DFT results

At the r2SCAN meta-GGA level, ordered InP0.6Sb0.4 (100) (C2, monoclinic) (19.4 Å thick) shows an electron affinity of 3.51 eV. According to MS2, a (11-20) surface slab of LiBr (~8 Å thick, outermost Br replaced by Cl) has an electron affinity of 1.45 eV. According to DFT (PBEsol), GeSc2Te4 (100) (I-4m2, tetragonal) (8.7 Å thick) has an electron affinity of 4.21 eV. At the DFT (PBEsol) level, ordered Sn0.4Ge0.6Se0.8Te0.2 (010) (Cm, monoclinic) (6.1 Å thick) shows an electron affinity of 4.21 eV. According to HSE06+D3(BJ), a 2D sheet of In2Te5(II) (2-layer-thick film) has an electron affinity of 4.00 eV. At the HSE06 hybrid DFT level, V_Te× (site 2 of 2) in a sheet of SiTe2 (cell size N_atoms = 24) shows an electron affinity of 3.45 eV. According to r2SCAN meta-GGA, Br_I (2-fold site) in a sheet of ScOI (Br doping level: 25%) (remark: doubtful) has an electron affinity of 3.84 eV. According to HSE06 hybrid DFT, ZnSe (010) (Pmmn, orthorhombic) (6.1 Å thick) has an electron affinity of 3.50 eV. Measurements on ZnSe (F-43m) find an electron affinity of 4.09 eV (approximate value). According to DFT (PBEsol), AgCd2GaSe4 (100) (I-42m, tetragonal) (15.0 Å thick) has an electron affinity of 5.09 eV. According to HSE06 hybrid DFT, BaYNO (100) (Pca21, orthorhombic) (3.6 Å thick) has an electron affinity of 1.30 eV. According to vdW-DF3-opt1, Te_Se in a sheet of HfSe2 (1/32 substitution) has an electron affinity of 5.10 eV. According to HSE03, a 2D sheet of ZrSSe (remark: doubtful) has an electron affinity of 4.97 eV.